First-principles data

MgNiPtIn [F-43m] by r²SCAN => mean Bader charge (Mg) 1.62 e, mean Bader charge (Ni) -0.43 e, mean Bader charge (Pt) -1.69 e, mean Bader charge (In) 0.51 e
Y₂MgSn₂ [Immm] by r²SCAN => mean Bader charge (Y) 1.50 e, mean Bader charge (Mg) 1.31 e, mean Bader charge (Sn) -2.16 e
Ag₇Te₆F₃₁ [P1] by r²SCAN => mean Bader charge (Ag) 0.84 e, mean Bader charge (Te) 2.77 e, mean Bader charge (F) -0.73 e
Ba3MnSb2O9 [C2/c] by r2SCAN+U => mean Bader charge (Ba) 1.62 e, mean Bader charge (Mn) 1.60 e, mean Bader charge (Sb) 2.95 e, mean Bader charge (O) -1.37 e
La₆CP₂S₃ [C2/m] by r2SCAN+rVV10 => mean Bader charge (La) 1.67 e, mean Bader charge (C) -2.08 e, mean Bader charge (P) -1.79 e, mean Bader charge (S) -1.45 e
Ti₄NbIr₃ [Pmmm] by r²SCAN => mean Bader charge (Ti) 1.37 e, mean Bader charge (Nb) -0.24 e, mean Bader charge (Ir) -1.75 e
calcium disulfide [I4/mcm] by r²SCAN => mean Bader charge (Ca) 1.52 e, mean Bader charge (S) -0.76 e
Hf3Pd2PtGa3 [P-6] by r²SCAN => mean Bader charge (Hf) 1.74 e, mean Bader charge (Pd) -1.43 e, mean Bader charge (Pt) -2.05 e, mean Bader charge (Ga) -0.11 e